DFT results

MoP (P-6m2, hexagonal), Pt interstitial defect; r2SCAN meta-GGA (remark: not checked against measurements); solution energy of Pt relative to bulk Pt: 5.52 eV
NbSi2 (P6_222, hexagonal), C40 structure, uniaxial tension along [2-1-10], all other stress components relaxed; r2SCAN meta-GGA; dilatation at 1% applied strain in tension: 0.7 %; dilatation at 2.5% applied strain in tension: 1.8 %; dilatation at 5% applied strain in tension: 3.6 %; dilatation at 7.5% applied strain in tension: 5.4 %; dilatation at 10% applied strain in tension: 7.3 %; dilatation at 12.5% applied strain in tension: 9.1 %
an extra Cl atom in amorphous W4N, in one cell, at the most stable site, with nearby atoms W 2.41, W 2.44, W 2.46, W 2.54, N 2.76, W 2.91, W 2.94 Å away, without zero-point energy; r2SCAN meta-GGA (remark: not checked against measurements; a most stable site has a host atom moved to another place, and a lower one may have been missed; a learned potential made the glass); absorption energy per atom at the most stable site relative to Cl2 gas: 1.03 eV
hydroxylated hexagonal La2O3(0001), with 10.0 OH per nm², surface O atom (bonded to 2 La, and to Ti of the adsorbate; level with the adsorbate-free surface's top heavy atom; one of 2 alike) beside the adsorbed product of the step O-H* + O-Ti(NMe2)3* → (O)2Ti(NMe2)2* + HNMe2 (earlier: Ti(NMe2)4 binds at O-H and loses NMe2 as HNMe2), coverage 0.83 per nm²; PBEsol ΔSCF on r2SCAN+rVV10 geometries (remark: its lab check passed, but had no case like this; one of several forms of this termination; the surface is metastable, as it has a lower form; the product may have lower forms; a little less sure, as it converged slowly); E_B(O 1s) (adsorbate-free surface E_vac = 0, calibrated to one experimental line): 533.27 eV
wurtzite ZnO (P63mc), Ag on Zn's site next to interstitial Li, charge 0, Cs symmetry, local vibrational mode: the highest of 6; PBEsol at r2SCAN's lattice (remark: its lab check passed, but had no case like this); harmonic vibrational frequency: 725 cm-1
reaction CH3CH(CH3)OH* → CH3CH(CH3)O* + H* on Rh(111) precovered with 1.3 hfac per nm², 1.57 nm² cell, hfac: hexafluoroacetylacetonate; RPBE//rev-vdW-DF2 (remark: the barrier may be too high, as the path starts above the reactants' lowest state; the clean surface's cell may differ in width); transition-state energy relative to that on the clean surface, both referenced to the gas phase: 0.02 eV
Hf adatom on Pt(111); DFT (PBEsol) (remark: the same calculation in r2SCAN+rVV10 missed its lab check on barriers); minimum activation energy for surface diffusion by hopping: 0.218 eV
a-InGaZnO (In:Ga:Zn = 2:1:3) with one O atom replaced by F, site: O, original bonds: O–Zn 1.88 Å, O–Zn 1.92 Å, O–In 2.04 Å; HISS (remark: a learned potential made the glass; not checked against measurements; one site in one model; one of its charges may have a lower form; includes a lasting rearrangement of the glass); charge-state transition level (+/-) under the CBM: -0.54 eV
amorphous In-Zn oxide (In:Zn = 1:2), O atom (bonded to 1 In and 3 Zn; 2.93 Å from the defect) at interstitial H (charge -1; as a hydroxyl; nearest metals Zn at 2.7 Å, In at 2.7 Å, Zn at 2.8 Å, Zn at 3.1 Å and Zn at 3.1 Å); HSE06 on r2SCAN geometries (remark: such values missed their lab check; a learned potential made the glass; it may ionize in a larger cell; metals trap two of the electrons, and in HSE06 such forms are almost never as stable as charge +1; includes a lasting rearrangement of the glass); C_Q (e²qQ/h) of ¹⁷O: 2.11 MHz
non-crystalline In–Ga–Zn oxide with [In]:[Ga]:[Zn] = 3:2:1, O atom (bonded to 4 In; 3.26 Å from the defect) at interstitial H (charge -1; as a hydroxyl; nearest metals Ga at 2.6 Å, Ga at 2.6 Å, In at 2.6 Å, Ga at 2.6 Å and In at 2.7 Å); r2SCAN meta-GGA (remark: such values missed their lab check; a learned potential made the glass; it may ionize in a larger cell; metals trap two of the electrons, and in HSE06 such forms are almost never as stable as charge +1); C_Q (e²qQ/h) of ¹⁷O: 1.68 MHz; asymmetry η_Q of the quadrupole coupling tensor: 0.81
calcium- and niobium-codoped wurtzite GaN, with 25% and 12.5% of cation sites occupied, respectively, fully relaxed, single Ga30Ca12Nb6N48 SQS; HSE06 hybrid DFT (remark: not checked against measurements); longitudinal sound velocity v_33^D: 5.38 km/s
elementary step CH2N* → CH2* + N* at the Co/Si-terminated (110) surface of CoSi2; harmonic transition-state theory on r2SCAN+rVV10//rev-vdW-DF2 (remark: the same calculation in rev-vdW-DF2 missed its lab check on barriers); log₁₀ of the forward rate constant k_f (s⁻¹) at 200 °C: 0.8; log₁₀ of the forward rate constant k_f (s⁻¹) at 300 °C: 2.9; log₁₀ of the forward rate constant k_f (s⁻¹) at 400 °C: 4.4; log10 of the reverse rate constant in s⁻¹ at 300 °C, per site at unit coverages: -1.0
monoclinic ZrO2 (P21/c), Sc on Zr's site next to Ti on Zr's site, charge 0, spin 1/2, about C1 symmetry, nucleus: Zr with 7 O at 2.06 to 2.26 Å, 2.26 Å from the atom with the most spin; DD-PBE0 on HSE06 geometries (remark: a lower, rearranged state exists; the isotropic part is numerically unsure by about 3 MHz; the isotropic part lacks core polarization); ⁹¹Zr isotropic hyperfine coupling constant: 8.89 MHz
SiHCl3* → SiCl3* + H* elementary reaction on Si-terminated MnP-type RhSi ((011) facet, axes b < a < c) with an Rh precoverage of 20.2 per nm², slab area 1.58 × 10⁻¹⁴ cm² per cell; rev-vdW-DF2 (remark: this method missed its lab check on clean surfaces' barriers; the path may rise further; only an estimate, as no saddle converged; further bonds break past the saddle); E_TS − E(gas-phase reactant): -0.63 eV
gas-phase abstraction Cu(P(CH3)3)(acac) + O → Cu(CH3C(O)CHC(CH2)O)(P(CH3)3) + OH, acac: acetylacetonate; ωB97M-V//ωB97X-D3(BJ); Eckart-barrier tunneling enhancement factor at the highest saddle point at 100 °C: 1; Eckart-barrier tunneling enhancement factor at the highest saddle point at 200 °C: 1; Eckart-barrier tunneling enhancement factor at the highest saddle point at 300 °C: 1; Eckart-barrier tunneling enhancement factor at the highest saddle point at 400 °C: 1
m-HfO2, pair made of Y on the Hf site and Mg on the Hf site, charge -1, atom: Mg with 7 O at 2.03 to 2.29 Å, part of the defect; r2SCAN ΔSCF (remark: such values missed their lab check, which had only other elements; the frozen core may make Mg's shifts 10 to 20% too large); Mg 2p binding energy minus that of magnesium substituting for hafnium in charge state -2: 0.48 eV; initial-state contribution to the Mg 2p core-level shift relative to substitutional Mg on the Hf site in charge state -2: 0.48 eV; final-state screening term in ΔE_B(Mg 2p) relative to Mg_Hf(q = -2): 0.00 eV
Au(100) surface carrying 0.7 adsorbed chlorine atoms per nm², with no termination before adsorption, reaction 1/2 Cl2(g) → Cl(surface), periodic surface cell, 1.34 nm² in area; rev-vdW-DF2//r2SCAN+rVV10 (remark: r2SCAN+rVV10 missed its lab check); integral reaction energy at this coverage, averaged from zero coverage: -1.30 eV
MgO, pair made of a vacancy on the Mg sublattice and F on the O site, charge +2, spin 3/2, about C2v symmetry, nucleus: O with 6 Mg at 2.08 to 2.14 Å, 2.93 Å from the atom with the most spin, mean of 4 alike; r2SCAN on HSE06 geometries (remark: HSE06, which gave the structure, may spread the hole too far); ¹⁷O quadrupolar coupling constant C_Q: -0.74 MHz; net spin within the atom's Voronoi cell: 0.039 electrons
the gas-phase oxidative addition Ir(Me-amd)(CO)2 + CH3OH → IrH(Me-amd)(CH3O)(CO)2, Me-amd: N,N'-dimethylacetamidinate; ωB97X-D3(BJ) (remark: a species has a lower, rearranged form); ΔS_r(T = 298 K, P = 1 bar): -182.1 J/(mol K); ΔZPVE from reactants to products: 1.1 kJ mol⁻¹
AlTi (P4/mmm, tetragonal), L1₀ structure, shear on the (001) plane in the [110] direction, all other stress components relaxed; r2SCAN meta-GGA (remark: run without spin, though a magnetic state lies lower at the highest stress; past the first instability in r2SCAN); E_strain at shear strain γ = 21%: 230.5 meV atom⁻¹; E_strain at shear strain γ = 24.5%: 293.8 meV atom⁻¹; E_strain at shear strain γ = 28%: 355.6 meV atom⁻¹
aqueous cleavage of the Si-Si bond of SiF3-SiH2CH3 (a cluster model of carbon-doped silicon) by F⁻, plus 3 explicit H2O, etchant conc. 1 M, proceeding associatively; PBE0-D3(BJ)/SMD//B3LYP-D4 (remark: this method missed its lab check); ΔG of the first intermediate (adduct) vs. separated reactants at 25 °C: -10.8 kJ mol⁻¹; G(TS2) − ΣG(isolated reactants) for the Si–O bond-forming step at 25 °C: 17.9 kJ mol⁻¹; relative free energy at 25 °C of the adduct formed as the second intermediate, with the sum of the isolated reactants set to zero: 14.1 kJ mol⁻¹; Gibbs energy of the third transition state relative to the separated reactants (Si-Si breaks and H transfer, 25 °C): 87.2 kJ/mol; ΔG(separated reactants → product complex) at 25 °C: -110.0 kJ mol⁻¹
TaSi2 (P6222), Cl trapped at a vacancy of Si, Cl next to 5 Ta and 7 Si; r2SCAN meta-GGA; shortest chlorine-tantalum distance: 2.59 Å; shortest chlorine-silicon distance: 2.71 Å; Cl offset from the closest perfect-lattice Si position (a vacancy): 0.11 Å
Ta(NtBu)(NEt2)3 adsorbed on bare GaAs(110), coverage 0.55 × 10¹⁴ cm⁻², molecular state; HSE06-D3//r2SCAN+rVV10 (remark: the same calculation in r2SCAN+rVV10 missed its lab check); adsorption energy, negative when adsorption is favourable: -1.78 eV
MgZnO2 (Pmc21), Re on Mg's site, an ordered alloy, in the growth that favours it most, with chemical potentials relative to the elements of 0 eV for Re and -3.48 eV for Mg; r2SCAN with HSE06 band edges (remark: the host itself is unstable; the chemical potentials are unsure; the defect may not keep this charge in a larger cell; an unsure finite-size correction; not checked against measurements); formation energy at the VBM for charge state +5: -3.95 eV